Simulation summary

When the band of the Si-O stretch of OH bonded to Si (the higher in wavenumber of 2 such; one mode per cell) at the reacting site after the step Zn-O-H* + Hf(NMe2)4 → Zn-O-Hf(NMe2)3* + HNMe2 (earlier: ZnMe2 binds at O-H and loses Me as CH4, then H2O replaces the grafted group's Me with OH, releasing CH4) on hydroxylated α-cristobalite SiO2(101) (single silanols, 4.9 OH/nm²) (A_cell = 1.6 nm²) is calculated with r²SCAN+rVV10 (remark: such values missed their lab check in r2SCAN+rVV10; the product may have lower forms), the harmonic vibrational frequency is 994 cm⁻¹ and the harmonic wavenumber after deuteration (H → D) is 988 cm⁻¹.